Calculated properties

Formula & Space group & System & Theory & Logarithmic moment ω_log of the Eliashberg spectral function at the r2SCAN level, after any spin-orbit correction [meV] & Defect-free London length λ_L calculated with r2SCAN, including the spin-orbit correction if any [nm] & ξ_0 (clean limit, r2SCAN + any SOC correction) [nm] & Product λ⟨ω²⟩ of EPC constant and mean square phonon frequency in r2SCAN, with any SOC correction [meV²] \\
\hline
Sc2TiN3 & #164 & spin-orbit: if heavy & r2SCAN & 39.9 & 53 & 1659 & 821 \\